First-principles data

formula & symmetry & system & functional & remark & result \\
\hline
reaction MoO2(acac)2* → MoO2(acac)* + acac* on Mo(321) precovered with 9.0 NH per nm² & - & 1.67 nm² cell, acac: acetylacetonate & harmonic transition-state theory on optB88-vdW//rev-vdW-DF2 & the same calculation in rev-vdW-DF2 missed its lab check on clean surfaces' barriers; the barrier may be far too high, as the path may not begin at the reactant's lowest pose; the surface itself rearranges; the layer rearranges into a higher form than its reference, and a lower one may exist; the search may have missed a lower arrangement of the layer; any barrier to entering the layer is left out; only an estimate, as no saddle converged; may be too fast, as any rise to the separated fragments isn't counted & log10 of the reaction probability per collision from the gas (300 °C, if the layer doesn't block it) 0.0 \\
gas-phase activation of H$_2$S by Ir(acac)(CO) to give the oxidative-addition product IrH(acac)(SH)(CO) & - & acac: acetylacetonate & collision theory for hard spheres 5 Å across & not checked against measurements; no saddle was found, and the real rate may be far lower; may be far slower at low pressure & log10 of an upper bound on the rate constant in cm³ molecule⁻¹ s⁻¹ (100 °C, high-pressure limit) -9.4; log10 of an upper bound on the rate constant in cm³ molecule⁻¹ s⁻¹ (200 °C, high-pressure limit) -9.3; log10 of an upper bound on the rate constant in cm³ molecule⁻¹ s⁻¹ (300 °C, high-pressure limit) -9.3; log10 of an upper bound on the rate constant in cm³ molecule⁻¹ s⁻¹ (400 °C, high-pressure limit) -9.3 \\
Ta$_2$N & P$\bar{3}$m1 & suspended 0.81 nm diameter [2$\bar{1}$$\bar{1}$0]-oriented nanowire, 12 atoms/cell, cell formula Ta$_8$N$_4$ & RPBE on rescaled r2SCAN geometries & not checked against measurements & excess energy over the bulk crystal (0 K) 1.056 eV/atom; excess energy per nominal surface area (0 K) 2.53 J/m² \\
zinc-blende GaP & F-43m & Pt on Ga's site, charge -2, spin 1/2, about Cs symmetry, nucleus: P with 1 Pt at 2.32 Å and 3 Ga at 2.33 to 2.34 Å, 2.32 Å from the atom with the most spin & hybrid DFT (HSE06) & the isotropic part lacks core polarization & isotropic ³¹P hyperfine coupling a 437 MHz; axial ³¹P hyperfine coupling b (A∥ = a + 2b) 53.4 MHz \\
reaction of aqueous HF$_2$⁻ and NH$_4$⁺ with Si(SiH$_3$)$_2$(OH)-H that breaks its Si-H bond (a cluster representing silicon) & - & reactants plus 3 explicit H2O, preformed etchant complex conc. 1 M, associative mechanism & PBE0-D3(BJ)/SMD//B3LYP-D4 & this method missed its lab check & Gibbs energy barrier at 25 °C (largest rise from the reactants or any minimum reached first) 61.4 kJ/mol; log10 of the Eyring rate per bond in s⁻¹ (25 °C, 1 mol/L of preassociated etchant) 2.0 \\
Σ3 (111)[1$\bar{1}$0] symmetric tilt CSL boundary in CsCl-type IrAl with Al substituted by Ag & - & area per solute atom of 0.62 nm² & DFT (PBEsol) & not checked against measurements; the fracture surfaces are metastable & Rice-Wang change in the work of separation per solute atom (negative if embrittling) (solute at its most stable site on either fracture surface) 0.09 eV \\
adlayer of Cp on Al/Cu-terminated θ-CuAl2(101) & - & in-plane cell area 1.88 nm² & RPBE//rev-vdW-DF2 & not checked against measurements & mean formation energy per adsorbate (4.8 per nm², against CH4(g) and H2(g)) 7.39 eV; mean formation energy per adsorbate (5.3 per nm², against CH4(g) and H2(g)) 7.64 eV \\
Ta at the Σ27 (115)[1-10] symmetric tilt grain boundary in fcc Cu & - & 1.0 solute atoms per nm² & RPBE & the same calculation in r2SCAN missed its lab check; may depend on the cell's size & segregation energy from its most stable site in bulk Cu (negative if bound) (most stable site) -0.42 eV \\
Si(100)-(2×1), with one F on each dimer atom & - & C atom (bonded to 3 H and N; one of 10 alike) of intact adsorbed Ta(NMe2)5, coverage 0.85 per nm² & r2SCAN ΔSCF on r2SCAN+rVV10 geometries & its lab check passed, but had no case like this; at best metastable, as a reacted form is lower & core-level C 1s binding energy (from the vacuum level of the adsorbate-free surface, calibrated to one measured line) 291.00 eV \\
monoclinic HfO$_2$ & - & Si-Sc pair (Si$_\text{Hf}$–Sc$_\text{Hf}$), charge -2, spin 1/2, about C1 symmetry, nucleus: O with 3 Hf at 2.07 to 2.13 Å, 2.8 Å from the atom with the most spin & hybrid DFT (HSE06) & - & principal ¹⁷O hyperfine value (smallest in size) -37.9 MHz; principal ¹⁷O hyperfine value (middle in size) -38.1 MHz; principal ¹⁷O hyperfine value (largest in size) -50.6 MHz; core-polarization part of the isotropic ¹⁷O hyperfine coupling 2.57 MHz \\
a Si vacancy near the interface of SiO2 on Si(001) (model 3) & - & 2.1 Å into the Si from interface 1, at a site bonded to 4 Si, Fermi level at the VBM of Si, against Si & hybrid DFT (HSE06) & one site in one model; the defect moves or rebonds away from this site; includes a wider rearrangement of the stack; its rebonding leaves an atom further out short of a bond; not checked against measurements & formation energy (charge +2) 1.68 eV; formation energy (charge +1) 1.57 eV; formation energy (charge 0) 2.04 eV; formation energy (charge -1) 2.77 eV \\
amorphous 1:3:2 indium-gallium-zinc oxide & - & nearest metal to an H on metal at interstitial H (charge -1) & LAK on r2SCAN geometries & such values missed their lab check, which had only other elements; a learned potential made the glass; some sites include a lasting rearrangement of the glass; most sites probably have a lower form & size of the quadrupole coupling C_Q of ¹¹⁵In (mean over 5 sites where that is In) 242 MHz; size of the quadrupole coupling C_Q of ¹¹⁵In (lowest of 5 sites where that is In) 79 MHz; size of the quadrupole coupling C_Q of ¹¹⁵In (highest of 5 sites where that is In) 377 MHz; scatter (1σ) of the size of the quadrupole coupling C_Q of ¹¹⁵In (over 5 sites where that is In) 116 MHz \\